Calculated properties

Within rev-vdW-DF2, Nd2Cu2Hg (space group Cmmm) (remark: 4f moments left out) is found to have a net magnetic moment of 0.00 μB per atom.